Within MACE-MPA-0 (machine-learned potential), Ga substituting for Si (site 2 of 2) in ZrSiC2 in P3m1 (1 in 8) is found to have a substitutional energy of 0.9 eV.

Within DFT (PBEsol), an arsenic-on-selenium substitution in rhombohedral ordered PbS<sub>0.5</sub>Se<sub>0.5</sub> in R-3m (1-in-7 replacement) is found to have a substitutional energy of 1.3 eV.

Within AM05, a zirconium-on-scandium substitution in wolframite-type ScTaO<sub>4</sub> in P2/c (1-in-4 replacement) (remark: doubtful: it includes the strain energy of another functional's geometry) is found to have a substitutional energy of 1.7 eV.

A bismuth-on-yttrium substitution in rhombohedral NaYS<sub>2</sub> in R-3m (1-in-7 replacement) was studied in PET-OMat-S (machine-learned potential), where its substitutional energy equals 4.5 eV.

Within r2SCAN meta-GGA, a tungsten-on-lutetium substitution (13-fold site) in hexagonal Lu<sub>8</sub>Te in P-62m (1-in-24 replacement) is found to have a substitutional energy of 2.4 eV.

As substituting for C (site 3 of 6) in TaSiC2 in P3m1 (1 in 18) was studied in DFT (PBEsol), where its substitutional energy equals 1.3 eV.

An antimony-on-zirconium substitution in trigonal HfZrTiSe<sub>6</sub> in P3m1 (1-in-4 replacement) was studied in PBE+D3(BJ), where its substitutional energy equals 4.1 eV.

Within rVV10, a germanium-on-bismuth substitution (site 2 of 3) in rhombohedral Bi<sub>3</sub>SbTe<sub>6</sub> in R3m (1-in-12 replacement) is found to have a substitutional energy of 0.6 eV.

A tin-on-arsenic substitution in hexagonal Tl<sub>3</sub>AsO<sub>4</sub> in P6<sub>3</sub> (1-in-4 replacement) was studied in MS2 (remark: doubtful: it includes the strain energy of another functional's geometry), where its substitutional energy equals 1.9 eV.

Cd substituting for In (site 1 of 2) in Sc4In3N7 in C2/m (1 in 6) was studied in PET-OMAD-S+D3(BJ) (machine-learned potential), where its substitutional energy equals 1.3 eV.

Within DFT (PBEsol), Zn substituting for Al (next to 8 Al and 4 Nb) in TiNbAl6 in P4/mmm (1 in 24) is found to have a substitutional energy of 0.5 eV.

A sulfur-on-phosphorus substitution in rhombohedral Al<sub>2</sub>NP in R-3m (1-in-7 replacement) was studied in r2SCAN meta-GGA, where its substitutional energy equals -0.9 eV.

Sn substituting for Ga in In3GaSe3S in P3m1 (under -1.6% of biaxial strain in the (0001) plane (on the ordered crystal's own axes), 1 in 4) was studied in PBEsol+D3(BJ) (remark: doubtful: it includes the strain energy of another functional's geometry), where its substitutional energy equals 1.2 eV.

An oxygen-on-nitrogen substitution (next to 3 Hf and 3 Zr) in trigonal HfZrTiN<sub>3</sub> in P3m1 (1-in-12 replacement) was studied in DFT (PBEsol) (remark: doubtful: it includes the strain energy of another functional's geometry), where its substitutional energy equals -1.1 eV.

A selenium-on-nitrogen substitution (site 1 of 3) in triclinic Ti<sub>6</sub>CN<sub>5</sub> in P-1 (1-in-10 replacement) was studied in PET-MAD-S 1.6 (machine-learned potential), where its substitutional energy equals 4.8 eV.

A cadmium-on-zinc substitution in tetragonal NiZnAl<sub>4</sub> in I422 (1-in-4 replacement) was studied in DFT (PBEsol), where its substitutional energy equals 1.2 eV.

Within PBE+D3(BJ), a phosphorus-on-selenium substitution in trigonal GeSSe in P3m1 (1-in-9 replacement) is found to have a substitutional energy of 1.4 eV.

An indium-on-silicon substitution in tetragonal PbSiC<sub>2</sub> in P-4m2 (1-in-8 replacement) was studied in LAK (remark: doubtful: it includes the strain energy of another functional's geometry), where its substitutional energy equals 1.9 eV.

An antimony-on-zirconium substitution (site 2 of 2) in orthorhombic Zr<sub>3</sub>SiO<sub>8</sub> in Cmmm (1-in-6 replacement) was studied in optB88-vdW, where its substitutional energy equals 7.5 eV.

Nb substituting for Re in Li2IrReO6 in R3 (1 in 4) was studied in PET-OMAD-S (machine-learned potential), where its substitutional energy equals -2.9 eV.

Within rev-vdW-DF2, Cl substituting for S (site 2 of 3) in WMoS3Te in P3m1 (1 in 12) is found to have a substitutional energy of 1.0 eV.

Within DFT (PBE), a germanium-on-arsenic substitution in rhombohedral InAlAsBi in R3m (1-in-7 replacement) is found to have a substitutional energy of 1.0 eV.

Sb substituting for Ge in SiGe in P-6m2 (under +0.8% of biaxial strain in the (0001) plane, 1 in 18) was studied in DFT (PBE) (remark: doubtful: it includes the strain energy of another functional's geometry), where its substitutional energy equals 1.0 eV.

A lead-on-indium substitution in trigonal ordered In<sub>0.5</sub>Ga<sub>0.5</sub>P<sub>0.5</sub>Sb<sub>0.5</sub> in P3m1 (1-in-9 replacement) was studied in DFT-LDA, where its substitutional energy equals 0.8 eV.

Within r2SCAN meta-GGA, a vanadium-on-tantalum substitution in cubic TaFe<sub>2</sub> in Fd-3m (1-in-8 replacement) (remark: doubtful: it includes the strain energy of another functional's geometry) is found to have a substitutional energy of 0.4 eV.

A niobium-on-tungsten substitution in tetragonal WO<sub>3</sub> in P4/ncc (1-in-8 replacement) was studied in DFT-LDA (remark: doubtful: it includes the strain energy of another functional's geometry), where its substitutional energy equals 0.4 eV.

A zirconium-on-niobium substitution in cubic Nb<sub>3</sub>Ir in Pm-3n (1-in-24 replacement) was studied in DFT-LDA (remark: doubtful: it includes the strain energy of another functional's geometry), where its substitutional energy equals -0.1 eV.

Within rev-vdW-DF2, a chlorine-on-sulfur substitution in tetragonal Pb<sub>3</sub>S<sub>2</sub>Se in I4/mmm (1-in-10 replacement) is found to have a substitutional energy of -0.3 eV.

N substituting for S (next to 5 Zr) in HfZr3Si4S4 in I4mm (1 in 8) was studied in PET-OMat-S (machine-learned potential), where its substitutional energy equals 1.8 eV.

Within r²SCAN+rVV10, a bromine-on-tellurium substitution (site 2 of 4) in triclinic ordered Sn<sub>0.5</sub>Ge<sub>0.5</sub>Bi<sub>2</sub>Te<sub>4</sub> in P-1 (1-in-16 replacement) is found to have a substitutional energy of -0.2 eV.

Bi substituting for Si (site 1 of 4) in Hf2ZrTiSi4 in Pm (1 in 16) was studied in DFT (PBE), where its substitutional energy equals 3.4 eV.

Within PBE+D4, H substituting for O in Cu2O in Pn-3m (1 in 8) (remark: doubtful) is found to have a substitutional energy of 2.8 eV.